DFT results

* non-crystalline InGaZnO4 formed by cooling at 3 kelvin per picosecond, O atom (bonded to 1 In and 3 Zn; 3.76 Å from the defect) at an O vacancy (charge 0; the missing O was bonded to 1 In, 1 Ga and 2 Zn; nearest metals In at 1.5 Å, Ga at 1.8 Å, Zn at 2.2 Å, Zn at 2.7 Å and Ga at 3.5 Å): HSE06 on r2SCAN geometries (remark: such values missed their lab check; a learned potential made the glass; includes a lasting rearrangement of the glass; the sign means little, as η is near 1) C_Q(¹⁷O) 2.02 MHz